Simulation summary

O interstitial near the amorphous Al2O3/amorphous SiO2 interface (a-Al2O3, 0.5 Å from interface 2, bonding 1 O + 1 Si (charge +1) / 1 Al + 1 Si (charge -2)) was studied in hybrid DFT (HSE06) (remark: one site in one model; the defect moves or rebonds away from this site; this method missed its lab check), where its 0/-1 CTL referenced to the VBM of amorphous Al2O3 equals 1.86 eV, its trap depth below the conduction band of amorphous Al2O3, 0/-1 transition equals 3.58 eV, its 0/-1 CTL referenced to the VBM of amorphous SiO2 equals 2.34 eV, its trap depth below the conduction band of amorphous SiO2, 0/-1 transition equals 5.13 eV, its -1/-2 CTL referenced to the VBM of amorphous Al2O3 equals 2.12 eV and its trap depth below the conduction band of amorphous Al2O3, -1/-2 transition equals 3.31 eV.